{"formula": "bixbyite In2O3", "case": "Zn_In, charge 0, spin 1/2, on the In site with 6 O at a mean 2.19 Å, about C2 symmetry, nucleus: In with 6 O at 2.17 to 2.22 Å, 4.69 Å from the atom with the most spin, mean of 2 alike", "xc": "PBEsol on HSE06 geometries", "remark": "a lower, rearranged state exists; the isotropic part lacks core polarization", "A_iso(¹¹⁵In) [MHz]": -9.35, "¹¹⁵In anisotropic HF coupling A_aniso (A∥ = A_iso + 2A_aniso) [MHz]": 0.26}